Within r2SCAN on r2SCAN+rVV10 geometries, a surface Ni atom (bonded to 6 Al and 4 Ni, and to Mo of the adsorbate; 0.3 Å below the adsorbate-free surface's top heavy atom) beside intact adsorbed MoCl5 on clean NiAl(110) surface (adsorbate coverage of 1.08 per nm²) (remark: may be in another magnetic state) is found to have a Bader charge on Ni in the ground state of -2.05 e, a Bader charge of Ni with the core hole (hole charge included) of -1.33 e, a site-resolved Ni spin moment in the electronic ground state of -0.14 μ_B and a m_spin at the Ni site (core hole present) of -0.02 μ_B.